First-principles data

We ran r2SCAN+rVV10 on Ca<sub>2</sub>MgRh<sub>2</sub> [#127] (remark: doubtful: it includes the strain energy of another functional's geometry) and found that its formation energy from the elements is -0.35 eV atom⁻¹. We ran HSE06 on CsRbTeCl4Br2 [I-4m2] and found that its volume is 35.0 A^3/atom. We ran PBEsol on a neutral P interstitial in RbGaP [C2/m] (36-atom cell, from the pure elements) and found that its defect formation energy is 1.38 eV. When the (11-20) surface of CsScCdCl6 [P312] (13.3 Å film) is calculated with PBEsol, the IP is 7.27 eV. We ran r2SCAN+D3(BJ) on a 2D sheet of Sb<sub>2</sub>Te<sub>3</sub> [#164] (3-layer stack) and found that its calculated E<sub>g</sub>^dir is 0.599 eV. We ran PBEsol on SnGe4STe4 [Cm] and found that its hole effective mass (harmonic mean over directions) is 0.056 m₀. When Ge substituting for Al in CaCu2Al2 [I4/mmm] (1 in 10) is calculated with HSE06, the average DOS within approximately ±0.4 eV of the Fermi level is 0.367 states/eV per atom. We ran r2SCAN+SOC on a neutral In interstitial (In<sub>i</sub>) in HfZr<sub>6</sub>In [#123] (simulation box of 32 atoms) and found that its average DOS within approximately ±0.4 eV of the Fermi level is 1.073 states/eV per atom.